{"formula": "NaB3C", "sg": "P4/mbm", "xc": "DFT (r2SCAN)", "volume [Å³/atom]": 9}
{"formula": "RbCoCl4", "sg": "C2/c", "xc": "r²SCAN+U+rVV10", "volume [Å³/atom]": 24}
{"formula": "LiWIr2", "sg": "Fm-3m", "xc": "DFT (r2SCAN)", "formation energy [eV/atom]": -0.2}
{"formula": "Cs2NiAs2", "sg": "Cmcm", "case": "temperature: 300, doping: 20", "xc": "a constant relaxation time in r²SCAN with spin-orbit coupling", "Seebeck coefficient with 10²⁰ electrons per cm³ at 300 K from the bands alone [μV/K]": -201, "Seebeck coefficient with 10²⁰ holes per cm³ at 300 K from the bands alone [μV/K]": 301}